cubic titanium(IV) carbide (TiC) in Fm-3m, no. 225, Be dissolved, Δμ_i ≤ 0 and vacancy E_f ≥ 0 as the only bounds on the rich limits, no limits from other compounds
functional: PBEsol on r2SCAN geometries
remark: not checked against measurements
Ti-rich equilibrium activation enthalpy of interstitial diffusion, with its most stable site as the zero of energy: 2.40 eV
C-rich equilibrium activation enthalpy of interstitial diffusion, with its most stable site as the zero of energy: 2.09 eV

COOH adsorbed on the MeCp-precovered Rh(111) surface (1.9 MeCp/nm²), supercell area of 1.57 nm²
functional: RPBE//rev-vdW-DF2
remark: the same calculation in rev-vdW-DF2 missed its lab check on clean surfaces
E_form (ref. H2O(g), CH4(g), H2(g)): 2.08 eV

the aqueous conversion of [Mn(C4H4O6)(H2O)4]⁺ (octahedral, quintet, ligand bound by 1 alcohol O and 1 carboxyl O, protonated at alcohol O and carboxyl O) to [Mn(C4H5O6)(OH)(H2O)4]⁺ (octahedral, quintet, ligand bound by 1 carboxyl O, protonated at alcohol O ×2 and carboxyl O), balanced by liquid water; ligand, in any protonation state: L-tartrate
functional: LC-ωPBE-D3(BJ)/SMD//B3LYP-D4 with no outer waters
remark: not checked against measurements
standard Gibbs free energy change at 25 °C: 32.4 kJ mol⁻¹

InGaZnO4 in P2/m, interstitial O next to interstitial O, with its cations ordered, net spin 1 μB at charge +1 and 0 μB at charge 0
functional: r²SCAN
remark: one charge is never the lowest (negative U); the pair isn't bound at some charges; one vibration describes it poorly; one charge would lose its carrier to a band; such barriers missed their lab check, and real ones can be far lower
classical barrier for electron capture at charge state +1 (configuration-coordinate diagram): 0.22 eV

Sn_Si near the SiO2/Si3N4 interface, 1.2 Å from interface 2 in a-SiO2, coordinated by 1 N and 3 O
functional: TASK
remark: one site in one model; the same calculation in HSE06 missed its lab check
0/-1 CTL referenced to the VBM of amorphous Si3N4: 2.01 eV
-1/-2 CTL referenced to the VBM of amorphous Si3N4: 2.51 eV

hydroxylated α-cristobalite SiO2(101) (single silanols, 4.9 OH/nm²), reaction O-SiH2Me* + NH3 → O-SiHMe(NH2)* + H2 (co-reactant's ligand exchange; following O-H* + SiH3Me → O-SiH2Me* + H2; the grafted Si is bonded to one O of the surface), cell area 1.63 nm²
functional: r2SCAN+rVV10
TS bond length of the new Si-N bond: 1.87 angstrom
TS bond length of the new H-O bond: 1.65 angstrom
H···H distance at the TS (bond formation): 1.02 angstrom
TS bond length of the scissile N-H bond: 1.06 angstrom
TS bond length of the scissile O-H bond: 1.20 angstrom
TS bond length of the scissile Si-H bond: 2.00 angstrom

SiBrI3(ads) on the mixed Mo–Si termination of tetragonal MoSi2(110)
functional: detailed balance with unit sticking on RPBE//rev-vdW-DF2
remark: the same calculation in rev-vdW-DF2 missed its lab check on binding energies
log10 k_des(200 °C) in s⁻¹: 2.7
log10 k_des(300 °C) in s⁻¹: 5.2
log10 k_des(400 °C) in s⁻¹: 6.9

clean w-ZnO(10-10), etch step SF4(g) → F (on 2 Zn) + SF3 (on 1 O) (SF4 breaking its S-F bond), cell area 1.34 nm²
functional: r2SCAN+rVV10
remark: the saddle covers only a later part of the step
scissile F–S bond length in the transition structure: 2.30 angstrom

monoclinic ZrO2 in P21/c, La on Zr's site, net spin 2 μB at charge +1 and 1 μB at charge 0
functional: HISS
remark: the same atoms are lower as another defect
mass-weighted lattice relaxation ΔQ between the +1 and 0 charge states: 2.55 amu^½ Å
largest shift in atomic position between the relaxed +1 and 0 charge states: 0.23 angstrom

amorphous In-Ga-Zn oxide (In:Ga:Zn = 3:1:2), O atom (bonded to 1 In and 2 Zn; 3.41 Å from the defect) at interstitial H (charge -1; as H on metal; nearest metals In at 1.9 Å, In at 2.0 Å, Zn at 2.3 Å, Zn at 2.8 Å and In at 3.2 Å)
functional: r²SCAN
remark: not checked against measurements; a learned potential made the glass; usually not the lowest form at this charge; without the cell's charged background, about 0.2 eV higher per unit of positive charge; with the core hole its sign may differ
initial-state chemical shift of the O 1s binding energy from its mean in the defect-free film: -0.39 eV
initial-state O 1s core-level binding energy shift relative to the same atom in the defect-free structure: -0.08 eV

cubic diindium trioxide, complex of the O self-interstitial and substitutional Sn on the In site, charge 0, spin 1/2, on the In site with 6 O at a mean 2.19 Å, about C1 symmetry, nucleus: O with 1 Sn at 2.08 Å, 2 In at 2.09 to 2.16 Å and 1 O at 2.14 Å, 2.14 Å from the atom with the most spin
functional: HSE
remark: this charge is never the stable one
¹⁷O isotropic hyperfine coupling constant: -75.4 MHz
electron–nuclear dipolar coupling constant T for ¹⁷O (A∥ = A_iso + 2T): -59.7 MHz
nuclear quadrupole coupling constant of ¹⁷O: -3.88 MHz
EFG asymmetry (V_xx − V_yy)/V_zz: 0.08
site spin magnetisation (Voronoi-cell integration): 0.356 electrons
l = 0 projected spin population in the atom's PAW sphere: 0.012 electrons

Pt on Si's site near the interface of SiO2 on Si0.75Ge0.25(001) strained to Si, d_int = 3.4 Å (in Si0.75Ge0.25, from interface #1)
functional: HISS
remark: one site in one model
defect transition level (0/-1) above E_V of Si0.75Ge0.25: 0.75 eV

α-GeTe in R3m, N on Te's site, in the growth that favours it most, with chemical potentials relative to the elements of -1.03 eV for N and -0.08 eV for Te
functional: r2SCAN+rVV10 with HSE06 band edges
remark: not checked against measurements
formation energy in the -2 charge state with the Fermi level at the valence band maximum: 3.19 eV
formation energy in the -3 charge state with the Fermi level at the valence band maximum: 3.31 eV

system of one Cl atom and a single unsupported 1H-WSe2 sheet without defects, at the penetration transition state
functional: HSE06-D3(BJ) on r2SCAN+rVV10 geometries
remark: bonds of the sheet break open; new bonds form within the sheet
total magnetic moment: 1 Bohr magnetons
computed E_g at Γ (81-atom periodic sheet): 0.85 eV

molybdenum (110) (clean starting surface, added hydrogen coverage 21.5 nm⁻²), recoil ejection of Mo from the surface, one trajectory following a 10.13 eV push of Mo directly away from the surface along its normal, 10 Mo-Mo and 4 Mo-H bonds holding it, 1.17 Å beneath the uppermost atom, 0.84 nm² cell at 0 K
functional: r2SCAN molecular dynamics
force pulling the Mo atom back toward the surface at 13.22 fs: 2.88 eV/Å
force pulling the Mo atom back toward the surface at 23.97 fs: 1.86 eV/Å
force pulling the Mo atom back toward the surface at 37.17 fs: 2.05 eV/Å
force pulling the Mo atom back toward the surface at 52.57 fs: 2.76 eV/Å
force pulling the Mo atom back toward the surface at 67.97 fs: 3.03 eV/Å
force pulling the Mo atom back toward the surface at 85.57 fs: 3.69 eV/Å

anatase TiO2 in I41/amd, Co on Ti's site, charge +1, spin 1, about Cs symmetry, nucleus: Ti with 6 O at 1.94 to 2.00 Å, 3.01 Å from the atom with the most spin
functional: r2SCAN on HSE06 geometries
remark: a lower, rearranged state exists
site spin magnetisation (Voronoi-cell integration): 0.001 electrons

isolated W(ads) at step B (triangular microfacet) of Os(0001)
functional: r2SCAN+rVV10
step-foot site energy referenced to the terrace: -0.821 eV

amorphous gallium-zinc oxide (1:5 Ga:Zn), Zn atom (bonded to 4 O; 2.40 Å from the defect) at interstitial H (charge +1; as a hydroxyl; nearest metals Zn at 2.4 Å, Zn at 2.5 Å, Zn at 2.5 Å, Zn at 2.6 Å and Zn at 2.8 Å)
functional: r²SCAN
remark: such values missed their lab check; a learned potential made the glass; includes a lasting rearrangement of the glass
zinc-67 quadrupolar coupling C_Q: 28.5 MHz
electric-field-gradient (EFG) asymmetry η: 0.55

Mn substituting for Ni at the coincidence interface of NiAl(110) with Si-terminated 3C-SiC(111), one solute atom per 1.16 nm², matched at 10:14 surface cells, rotated by 10.9°, SiC strained by 1.4% and -0.6%
functional: GGA-PBEsol
remark: the same calculation in r2SCAN missed its lab check; an idealized interface, with no sites tried inside the SiC; includes a transfer of charge that parted faces wouldn't have
solute-induced change in the work of separation per solute atom in the Rice-Wang model, solute on the SiC side after fracture (negative = embrittling): 1.03 eV

the reaction CH2CN* → CHCN* + H* on Ni/Si-terminated NiSi(010) (axes b < a < c)
functional: r2SCAN+rVV10//rev-vdW-DF2
remark: not checked against measurements
energy change of the surface reaction, each species adsorbed on its own: 0.25 eV

3C-SiC (space group F-43m) with 1.56% of the Si atoms replaced by Pb (7.6×10²⁰ cm⁻³), non-SOC calculation, ordered array of neutral impurities, host at its undoped r2SCAN lattice constants
functional: LAK on r2SCAN geometries
remark: not checked against measurements
host-band free-carrier density normalised to the dopant density: 0.00

diamond-cubic germanium, interstitial Co atom, at the measured lattice, charge +1, spin 1, about Td symmetry, nucleus: Ge with 4 Ge at 2.44 to 2.45 Å, 4.98 Å from the atom with the most spin, mean of 4 alike
functional: DD-PBE0 on HSE06 geometries
site spin magnetisation (Voronoi-cell integration): -0.001 electrons

pre-reaction complex of the gas-phase protolysis Ta(NH2)F4 + NH3 → Ta(NH2)2F3 + HF, spin-zero state
functional: r2SCAN-D4//ωB97X-D3(BJ)
remark: not checked against measurements
enthalpy at 298 K with respect to the infinitely separated reactants: -99.0 kJ mol⁻¹

amorphous In-Ga-Zn oxide (In:Ga:Zn = 2:3:1), O atom (bonded to 2 In, 1 Ga and 1 Zn; 2.44 Å from the defect) at an O vacancy with one H 5.5 Å away (charge +1; as H on metal; the missing O was bonded to 1 In and 2 Ga; the metals nearest to the vacant site are Ga at 1.8 Å, Ga at 2.1 Å, In at 2.3 Å, Ga at 2.8 Å and Ga at 3.3 Å)
functional: r²SCAN
remark: such values missed their lab check; a learned potential made the glass
¹⁷O quadrupole coupling constant (C_Q): -1.38 MHz
electric-field-gradient (EFG) asymmetry η: 0.12